Computed values

crystal & system & theory & remark & defect level (+1/0) above EV of a-InGaZnO4 [eV] \\
\hline
O vacancy in the vicinity of the a-InGaZnO4/a-Al2O3 interface & 1.6 Å into the amorphous InGaZnO4 from interface 2 & r2SCAN meta-GGA & one site in one model; a metastable level in HSE06; the glass itself may hold the carrier; includes a wider rearrangement of the stack; the same calculation in HSE06 missed its lab check & 1.41 \\